First-principles data

HSE03 gives a (010) slab of GaAlAsSb (Cm) (10.6 Å slab) (remark: doubtful: it includes the strain energy of another functional's geometry) a γ_surf of 0.39 J/m2.
r2SCAN meta-GGA gives the (101) surface of Co5Ga4Al (P4/mmm) (11.1 Å film) (remark: doubtful) a γ_surf of 2.09 J/m2.
r2SCAN meta-GGA gives a (11-20) slab of MoNi2Si3 (R3m) (5.6 Å slab) a γ_surf of 1.96 J/m2.
HSE06 hybrid DFT gives a (0001) slab of Mg2PdAl (P63/mmc) (17.2 Å slab) (remark: doubtful: it includes the strain energy of another functional's geometry) a γ_surf of 0.84 J/m2.
AM05 gives a (010) slab of Ga4P3Sb (Cm) (5.9 Å slab) (remark: doubtful: it includes the strain energy of another functional's geometry) a γ_surf of 0.70 J/m2.
r²SCAN+D3(BJ) predicts that a (100) slab of WTi2VO8 (Cmmm) (9.8 Å slab) (remark: not the ground state) has a γ_surf of 1.22 J/m2.
HSE06 hybrid DFT predicts that the (100) surface of La4SSe5 (Immm) (4.3 Å film) (remark: doubtful: it includes the strain energy of another functional's geometry) has a γ_surf of 0.57 J/m2.
PET-OMAD-S (machine-learned potential) gives the (010) surface of Ge5Si3C2 (Imm2) (7.3 Å film) a γ_surf of 0.99 J/m2.
r²SCAN+rVV10 gives a (110) slab of TaPt3Ni (C2/c) (8.5 Å slab) a γ_surf of 2.77 J/m2.
HSE06 hybrid DFT predicts that a (11-20) slab of GaBNP (P3m1) (9.5 Å slab) has a γ_surf of 1.06 J/m2.
HSE06 hybrid DFT predicts that the (100) surface of Na2HgSnSe4 (I-4) (16.8 Å film) has a γ_surf of 0.22 J/m2.
r2SCAN meta-GGA gives a (110) slab of TiIrZnGa (F-43m) (6.5 Å slab) a γ_surf of 1.56 J/m2.